crystal; space group; system; theory; remark; highest zone-center phonon frequency [cm-1]
ZrPd2Au; I4/mmm; at 5 GPa; PBEsol; without LO-TO splitting; 193
cubic Nb-Ir-Ti-Al compound NbIrTiAl; No. 216; -; optB88-vdW; "not the ground state; without LO-TO splitting"; 297
rhombohedral Ba-Rh-Zn compound Ba2Rh2Zn; No. 166; -; HSE06; without LO-TO splitting; 203
Hf2PdIn; P4/mmm; -; PET-OMat-S (machine-learned potential); without LO-TO splitting; 148